Computed values

Au₈Al(100) [C2/m], 13.2 Å film by DFT (PBEsol) => density of states within about 0.2 eV of the Fermi level 0.309 states/eV per atom